Calculations on a Ga atom (bonded to 4 O at 1.80 to 1.89 Å) (the lower in coupling of 2 such) in amorphous InGaZnO4 of low density (5.53 g/cm³) (defect-free, quenched sample 5) with LAK on r²SCAN geometries (remark: such values missed their lab check; a learned potential made the glass) yield a nuclear quadrupole coupling constant C_Q of ⁷¹Ga of 20.8 MHz.